First-principles data

AlIn3O6 in Cm by PBEsol+D3 (remark: doubtful: it includes the strain energy of another functional's geometry) => ΔE_mix vs. C2/m In2O3 and C2/m Al2O3 71.42 meV per atom